Calculated properties

F-for-O substitution in amorphous Ga-Zn oxide with 2 Ga to every 1 Zn, charge: +1, species: fluoride, F neighbors: Ga 1.95 Å, Ga 2.02 Å, Ga 2.18 Å
functional: DFT-r2SCAN
remark: a learned potential made the glass
wavenumber of the highest harmonic normal mode of the defect in a frozen host: 434 cm^-1
net atomic charge of that F from Bader analysis: -0.79 e

Cl on O's site in amorphous In-Zn oxide (In:Zn = 1:2), charge -1, as a chloride ion, with two electrons trapped near it, with Cl bonded to Zn at 2.27 Å, Zn at 2.64 Å, Zn at 2.85 Å
functional: DFT-r2SCAN
remark: a learned potential made the glass; the ion has left its site, so it's more like an interstitial near a neutral vacancy; in a larger cell the conduction band may take its electrons
wavenumber of the highest harmonic normal mode of the defect in a frozen host: 233 cm^-1
net atomic charge of that Cl from Bader analysis: -0.66 e